Calculated properties

* Al<sub>4</sub>AsP<sub>3</sub> in Pm-3m, no. 221: DFT (PBEsol) volume 16.5 Å³/atom
* CaCu2Ga3 in P6/mmm, neutral Ga-on-Cu antisite, 36-atom cell: HISS density of states within about 0.4 eV of the Fermi level 0.190 states/eV per atom
* ScRhNi<sub>4</sub> in F-43m, no. 216, Pt on the Ni site (Pt<sub>Ni</sub>), on 1 of 16 sublattice sites: DFT (PBEsol) lattice constant a 6.696 Å, mean distance from the doped site to its 6 nearest neighbours 2.439 Å, change in volume per atom 2.083 %
* Sc5Se4S in I4/m, (100) surface, 8.5 Å film: HSE06 hybrid DFT density of states within about 0.2 eV of the Fermi level 0.508 states/eV per atom
* Sc4FeCo3 in I4/mmm, (100) surface, 10.8 Å film: DFT (PBEsol) work function 4.00 eV
* VWGeSi<sub>3</sub> in P4mm, no. 99: DFT (PBEsol) (remark: without LO-TO splitting) highest zone-center phonon 423 cm-1
* CrMo3C2N2 in P3m1, neutral C vacancy (next to 6 Mo), 32-atom cell: r2SCAN meta-GGA mean outward shift of the defect site's first shell of neighbours 0.035 Å, largest shift of a host atom 0.057 Å
* MnRu<sub>3</sub>(001) slab in Pmmn, no. 59, 9.2 Å thick film: DFT (PBEsol) density of states within about 0.2 eV of the Fermi level 1.127 states/eV per atom
* WMoVSe<sub>6</sub>, 2D sheet: BEEF-vdW largest spin moment on one atom 0.765 μB
* Ge<sub>2</sub>Sb<sub>2</sub>Se<sub>5</sub> in P-3m1, no. 164: r2SCAN+rVV10 volume 24.9 Å³/atom
* AgGa<sub>6</sub>Sn in P4/mmm, no. 123, Au on the Ag site (Au<sub>Ag</sub>), on 1 of 4 sublattice sites: DFT-LDA (remark: doubtful: it includes the strain energy of another functional's geometry) substitution energy -0.38 eV
* Ga<sub>3</sub>Al<sub>2</sub>P<sub>2</sub>Sb<sub>3</sub>(010) slab in Cm, no. 8, 8.3 Å thick film: HSE06 hybrid DFT ionization potential 5.34 eV
* Ta<sub>5</sub>CdS<sub>12</sub> in P-62m, no. 189, dopants on nearby sites: rVV10 density of states within about 0.4 eV of the Fermi level 0.541 states/eV per atom
* Sr<sub>3</sub>SeTe<sub>2</sub>(001) slab in Immm, no. 71, 13.8 Å thick film: HSE06 hybrid DFT surface energy 0.56 J/m2
* NiAs-type TiS, Au on the Ti site (Au<sub>Ti</sub>), on 1 of 18 sublattice sites: mBEEF density of states within about 0.4 eV of the Fermi level 0.657 states/eV per atom
* PdZn<sub>3</sub> in I4/mmm, no. 139, neutral Zn-site vacancy (V<sub>Zn</sub>) (site 1 of 2), supercell of 36 atoms, under zinc-rich conditions: r2SCAN meta-GGA formation energy 0.98 eV